With r2SCAN+rVV10, we obtain for Cs2TlAs7 (P212121) a heat of formation of -0.31 eV per atom.
With Boltzmann equation in the hybrid HSE06, we obtain for rhombohedral chromium molybdenum fluoride (CrMoF6) (#148) (temperature: 300) (remark: without scattering by spins) an average lattice thermal conductivity at room temperature (HSE06) of 7.5 W/m·K, a κL along the lowest-κ direction at room temperature (HSE06, BTE) of 6.53 W/m·K and a lattice thermal conductivity anisotropy ratio κ_max/κ_min at room temperature (BTE, HSE06) of 1.46.
With r²SCAN, we obtain for orthorhombic calcium germanide (CaGe) (#62) a net spin moment of 0.00 μ_B/atom.
Calculations on the (120) facet of tetragonal calcium tungsten carbide (CaW4C4) (#87) with GGA-PBEsol yield a WF of 3.63 eV.